First-principles data

A15 Nb3Si [Pm-3n], Pt incorporated on the Nb sublattice (Pt(Nb)), substituted fraction x = 1/24; PET-OMAD-S (machine-learned potential); substitutional energy -0.65 eV
Hf4TiCN4 [I4/m], neutral C on the N site (C(N)), 30 atoms/cell; hybrid DFT (HSE06); density of states within about 0.4 eV of the Fermi energy 0.238 states/eV per atom
KCdN3O6 [R3], Mg incorporated on the K sublattice (Mg(K)), substituted fraction x = 1/4; hybrid DFT (HSE06); calculated widest DOS gap near the Fermi level EF 2.891 eV; calculated ε(lowest unoccupied) − ε(highest occupied) 0.559 eV; total spin moment per cell 1 μ_B; maximum local spin moment 0.163 μ_B
CdZn5S2Se4 [P1], As incorporated on the Se sublattice (As(Se)) (site 2 of 4), substituted fraction x = 1/8; WC (remark: doubtful: it includes the strain energy of another functional's geometry); substitutional energy 1.90 eV
BaAg2SiSTe3 [P1], Sb incorporated on the S sublattice (Sb(S)), substituted fraction x = 1/4; hybrid DFT (HSE06); calculated widest DOS gap near the Fermi level EF 0.654 eV; calculated ε(lowest unoccupied) − ε(highest occupied) 0.000 eV
Ti4Ru(10-10) [R-3m], film 5.1 angstroms in thickness; DFT (PBEsol); work function Φ 3.53 eV
WReS4, I substituting for S (site 3 of 4) in a sheet, 1 in 24; DFT (r2SCAN); cell parameter a 6.543 Å; b-axis lattice constant 6.457 Å; vertical height h between the lowest and highest atoms 3.555 Å; mean dopant–neighbour distance over the 3 closest atoms 2.862 Å; per-atom area change ΔA/A0 1.155 %
Y3Ir2NiAl3 [P-62m]; MACE-MPA-0 (machine-learned potential); VRH shear modulus G 39.40 GPa; Young's modulus (Voigt–Reuss–Hill average) 103.6 GPa; elastic constant C11 126.9 GPa; elastic constant C12 60.56 GPa; elastic constant C13 82.10 GPa; elastic constant C33 145.0 GPa